First-principles data

We ran r²SCAN on B2PAs [#115] (external pressure of 12 GPa) and found that its relative change in volume ΔV/V_0 is -6.561 %.